Compound, Symmetry, System, Method, Remark, Defect formation energy [eV]
Al3Co3Ti2, P-4m2, "neutral Ti monovacancy (next to 8 Al and 4 Co), relative to the pure elements, supercell of 32 atoms", PET-OMAD-S (machine-learned potential), -, 1.5
carborundum (SiC), C2/m, "neutral Si monovacancy (3-fold site), 48-atom supercell, Si-rich conditions", r2SCAN+D3(BJ), -, 3.3
ordered Sn0.5Ge0.5O2, Pnc2, "neutral O monovacancy (next to 1 Ge and 2 Sn), relative to the pure elements, supercell of 24 atoms", PBEsol+D3(BJ), doubtful: it includes the strain energy of another functional's geometry, 4.0
W2Mo2S7Te, P3m1, "neutral Mo vacancy (site 1 of 2), 36-atom cell, from the pure elements", r2SCAN+D3(BJ), -, 6.5
B3N2P, P3m1, "neutral B vacancy (next to 4 N), 24-atom cell, from the pure elements", r2SCAN+rVV10, doubtful: it includes the strain energy of another functional's geometry, 3.2
indium monoantimonide (InSb), -, "neutral Sb monovacancy, 32-atom supercell, In-rich conditions", PBE, -, 2.2
orthorhombic magnesium silicon nitride, Pna21, "neutral N monovacancy (site 1 of 2), relative to the pure elements, supercell of 32 atoms", PET-OMat-S (machine-learned potential), -, 4.5
Ti5CN4, C2/m, "neutral Ti monovacancy (next to 1 C and 5 N), relative to the pure elements, supercell of 30 atoms", PBEsol, -, 4.4